With PET-OMat-S (machine-learned potential), we obtain for Al3P2As (P3m1) (at 1 gigapascals) a mean atomic volume of 21.5 Å³/atom.